DFT results

According to DFT (LDA), the neutral point defect V_Cd (site 5 of 5) in Cd₅HgSeTe₅ (space group P3m1) (36-atom host supercell, chemical potentials taken from the elemental phases) (remark: doubtful: it includes the strain energy of another functional's geometry) has an E_form of 2.93 eV. At the DFT-r2SCAN level, the (110) surface plane of LaOS (space group Cmce) (slab thickness = 5.4 Å) shows an average nearest-neighbour interatomic distance of 2.152 Å, a distance between the top and bottom atomic planes of the slab of 4.497 Å and a minimum nearest-neighbour distance of 2.103 Å.